Simulation summary

crystal, space group, case, functional, result
CoPtNi₂ (110) surface, P4mm, 7.4-Å-thick slab, optB88-vdW, computed E_gap 0.00 eV
AuAg2In, I4/mmm, -, PBEsol, E_form -0.12 eV/atom
TiAuCuIn, F4̄3m, -, vdW-DF2, computed E_gap 0.00 eV
LuF3, Pm-3m, "neutral H interstitial, 32-atom cell", r2SCAN, net spin magnetic moment per cell 1 μB